Computed values

Task: estimate the r²SCAN+rVV10 result for the reaction O-MoCl4* + NH3 → O-MoCl3(NH2)* + HCl (co-reactant's ligand exchange; following O-H* + MoCl5 → O-MoCl4* + HCl; the grafted Mo is bonded to one O of the surface) on α-cristobalite SiO2(101) with 4.9 single silanols per nm² (1.63 nm² cell).
Answer: H-Cl distance at the transition state (a bond that the reaction forms) 1.30 Å, Mo-N distance at the transition state (a bond that the reaction forms) 1.93 Å, N-H distance at the transition state (a bond that the reaction breaks) 2.12 Å, Mo-Cl distance at the transition state (a bond that the reaction breaks) 4.51 Å and lower bound on the transition state's imaginary frequency 64 cm-1

Q: What does r²SCAN+rVV10 give for the reaction Si-H* + Si2Cl6 → Si-Si(SiCl3)Cl2* + HCl (ligand exchange on a hydrogen-ended surface; SiCl3 = trichlorosilyl) on Si(100)-(2×1), with one H on each dimer atom (1.18 nm² cell)?
A: The H-Cl distance at the transition state (a bond that the reaction forms) is 1.87 Å, the Si-Si distance at the transition state (a bond that the reaction forms) is 2.73 Å, the Si-H distance at the transition state (a bond that the reaction breaks) is 1.74 Å, the Si-Cl distance at the transition state (a bond that the reaction breaks) is 2.92 Å and the lower bound on the transition state's imaginary frequency is 536 cm-1.

Task: estimate the r²SCAN+rVV10 result for the reaction O-H* + HfCl4 → O-HfCl3* + HCl (first ligand exchange) on amorphous Ta2O5 with 4.7 OH per nm² (1.27 nm² cell) (remark: one patch of a glass that a learned potential made).
Answer: H-Cl distance at the transition state (a bond that the reaction forms) 1.44 Å, Hf-O distance at the transition state (a bond that the reaction forms) 2.04 Å, O-H distance at the transition state (a bond that the reaction breaks) 1.38 Å, Hf-Cl distance at the transition state (a bond that the reaction breaks) 2.88 Å and lower bound on the transition state's imaginary frequency 410 cm-1

Task: estimate the r²SCAN+rVV10 result for the reaction O-H* + BCl3 → O-BCl2* + HCl on amorphous HfO2 with 6.7 OH per nm² (1.19 nm² cell) (remark: one patch of a glass that a learned potential made; the saddle covers only an earlier part of the step).
Answer: H-Cl distance at the transition state (a bond that the reaction forms) 2.57 Å, B-O distance at the transition state (a bond that the reaction forms) 1.35 Å, O-H distance at the transition state (a bond that the reaction breaks) 0.97 Å, B-Cl distance at the transition state (a bond that the reaction breaks) 2.35 Å and lower bound on the transition state's imaginary frequency 139 cm-1